Computed values

AlSeH (P1) by HSE06+D3(BJ) → calculated E_gap 2.56 eV
TiZrSnSe6 (R3) by DFT (r2SCAN) → calculated E_gap 0.16 eV